Simulation summary

rutile GeO2 (space group P42/mnm), (110) surface, 9.5 Å film / HSE06@PBE / computed VBM–CBM gap: 2.8 eV; vs measured: bulk GeO2 (rutile, P42/mnm): optical gap 5.35 eV (direct-allowed transition)
Mo₄S₆TeSe, two-dimensional (2D) nanosheet / r2SCAN (remark: doubtful) / ionisation energy: 6.2 eV
AlBN₂(11-20) surface (space group P3m1), film thickness 10.0 Å / PBEsol / specific surface energy: 1.1 J m-2
InGaN2 (space group P3m1) / PBE / a: 3.393 Å / c: 5.554 Å
Ti3MoN2 (space group Imm2), (100) surface, 4.1 Å film / LDA / work function Φ: 3.7 eV
rock-salt GaAs / r2SCAN / bulk modulus K: 84 GPa; vs measured: GaAs (cubic, F-43m): bulk modulus 75 GPa
ordered Na₁.₅Li₀.₅O (space group Pn-3m) / PBEsol (remark: doubtful: the cell and its end members may not have kept one structure) / mixing enthalpy with respect to Fm-3m Li₂O and Fm-3m Na₂O: 91.41 meV per atom
rock-salt TaC(001) surface, film thickness 6.7 Å / PBE / ⟨dNN⟩: 2.166 Å / film thickness measured between the outermost atomic centers: 4.656 Å / shortest interatomic distance: 2.087 Å
hafnium zirconium titanium nitride (HfZrTi₄N₆) (space group P-1) / r2SCAN / near-Fermi-level density of states (DOS, window half-width ≈ 0.4 eV): 0.377 states/eV per atom
Cd₃Sb₂P₄ (space group P-43m) / SevenNet-0 (machine-learned potential) / highest Gamma-point phonon wavenumber of the calculated cell: 208.1 cm⁻¹
ordered ReSi₀.₅Ge₀.₅ (space group P2₁) / PBE / near-Fermi-level density of states (DOS, window half-width ≈ 0.2 eV): 0.681 states/eV per atom
NaLiZrMoO6 (space group R3) / MACE-MPA-0 (machine-learned potential) / mean atomic volume: 12 Å3/atom
MgCdGe₂As₄ (space group I-4), neutral Cd self-interstitial, 32 atoms/cell / PBE / computed energy gap between occupied and unoccupied states: 0.000 eV
ordered Ga₂Se₀.₅S₂.₅ (space group P1) / PBE / density: 3.694 g/cc / ⟨dNN⟩: 2.327 Å / a: 6.476 Å / unit cell dimension b: 6.578 Å / c: 6.620 Å / average bond length from Se to its 2 closest atoms: 2.362 Å
K2GeF6 (space group P-3m1), (10-10) surface, 14.6 Å film / HSE06@PBE / computed VBM–CBM gap: 8.3 eV
Ta₂Mo₂Se₅S₃, two-dimensional (2D) nanosheet / PBEsol / work function Φ: 5.6 eV
ZnP₂O₆(001) surface (space group C2/c), film thickness 9.5 Å / HSE06@PBE / E_vac − E_CBM: 4.3 eV
ruthenium palladium silicide (RuPdSi₄) (space group R-3m), (11-20) facet, film thickness 6.0 Å / PBE / near-Fermi-level density of states (DOS, window half-width ≈ 0.2 eV): 0.435 states/eV per atom
ilmenite-type MgSnO₃ (space group R-3), Al on the Sn site, x_Al = 12.5% / r2SCAN / computed width of the largest electronic gap close to EF: 3.532 eV / computed energy gap between occupied and unoccupied states: 0.000 eV; vs measured: MgSnO3 (phase not stated): optical gap 3.38 eV (film, direct allowed, spray-deposited from 1:1 Mg:Sn solution, annealed at 500 C, Tauc plot)
Sn₂CSi (space group P-4m2) / r2SCAN / a: 3.904 Å / c: 5.599 Å
rutile RhO₂(100) surface, film thickness 6.7 Å / LDA / work function Φ: 6.7 eV
GeSe₂(110) surface (space group I-42d), film thickness 8.5 Å / LDA / E_vac − E_CBM: 4.8 eV
CoNiGeSi(001) surface (space group P2₁), film thickness 13.8 Å / PBE / specific surface energy: 0.9 J m-2
TaMoS2Te2 (space group P3m1) / LDA (remark: doubtful) / near-Fermi-level density of states (DOS, window half-width ≈ 0.4 eV): 0.455 states/eV per atom